## In2CuAu3Sn3 (P3m1), (11-20) surface, 4.6 Å film
HSE06 results
work function: 4.33 eV

## (100)-oriented NaO3Os surface (Pnma), thickness t = 5.4 Å
HSEsol+SOC results
ionization potential: 5.17 eV

## AgAu5Zn4 (P4/mmm), Mg incorporated on the Zn sublattice (8-fold site), sublattice concentration 1/16
PBEsol results
density of states within about 0.4 eV of the Fermi level: 0.246 states/eV per atom

## Sc4Pt2AuAg (R-3m), (11-20) surface, 11.7 Å film
PBEsol results
surface energy: 1.28 J/m2

## AuBa4Sr (P21/m)
r2SCAN results
shortest distance between two atoms: 3.269 Å

## InGa5Sb6 (P3m1), neutral Ga vacancy (site 3 of 5), 48-atom cell
r²SCAN-L results
computed gap between filled and empty levels: 0.000 eV

## Rb2Se5Si2 (C2/c), neutral missing Se atom (site 3 of 6), 36-atom simulation cell, with respect to the elemental phases
PBEsol results
formation energy: 1.33 eV

## Ag7CuRh (Imm2)
HSE06 results
computed band gap: 0.00 eV

## Cd5HgSe6 (R3)
BEEF-vdW results
computed widest gap near the Fermi level: 0.401 eV
computed gap between filled and empty levels: 0.401 eV

## Ag4Pt4Sc3Y (Cm)
PET-MAD-S 1.6 (machine-learned potential) results
elastic Debye temperature: 216.1 K

## (11-20)-oriented Al3Co2Ni surface (P3m1), thickness t = 4.0 Å
PBEsol+SOC results
surface energy: 1.92 J/m2

## CoGeTi (P31m), Cd incorporated on the Ti sublattice, sublattice concentration 1/9
AM05 results
density of states within about 0.4 eV of the Fermi level: 0.805 states/eV per atom
net spin moment of the cell: 0.001 μB
largest spin moment on one atom: 0.002 μB

## Al3Cr, film, in (0001) orientation,, ~9 Å thick, outermost Al replaced by In
PBEsol+DMFT results
largest lasting moment of a d shell in the paramagnet: 2.939 μB
largest instantaneous moment of a d shell: 3.324 μB

## CTi2, film, in (100) orientation,, ~10 Å thick, outermost Ti replaced by Cr
r2SCAN results
magnetic moment: 0.46 μB/atom

## CaNiSi3 (I4mm), neutral Si vacancy (4-fold site), 25-atom cell
HSE06 results
density of states within about 0.4 eV of the Fermi level: 0.251 states/eV per atom

## (100)-oriented BiO2Pr2 surface (I4/mmm), thickness t = 5.9 Å
PBEsol results
computed band gap: 0.00 eV